4H-SiC (P63mc) | PBE+rVV10L (remark: doubtful: it includes the strain energy of another functional's geometry) | total energy with respect to the R3m structure -0.14 meV/atom